Calculated properties

[PET-OMat-S (machine-learned potential)] Co3IrGeSi3 [R3], pressure: 7.5 GPa: softest optical mode frequency at q = 0 (negative if unstable) = 125.8 1/cm
[DFT (PBE)] ZrHfSi2O8 [C222], under uniaxial strain of -1% in the [100] direction: softest optical mode frequency at q = 0 (negative if unstable) = 99.37 1/cm
[DFT (PBEsol)] fluorite-type Al2Cu [Fm-3m], -1% biaxial strain in the (001) plane: softest optical mode frequency at q = 0 (negative if unstable) = 272.9 1/cm
[MACE-MPA-0 (machine-learned potential)] Ba2RuSnO6 [P4/mmm]: softest optical mode frequency at q = 0 (negative if unstable) = 77.11 1/cm